DFT results

Task: estimate the r²SCAN+rVV10 result for Zr$_{2}$SOH$_{2}$Br$_{2}$ [#6] (+3.6% [100]/[010] shear strain).
Answer: median photon energy of the optical transitions 5.969 eV, strain energy 4.900 meV per atom and shearing stress (τ) 2.528 GPa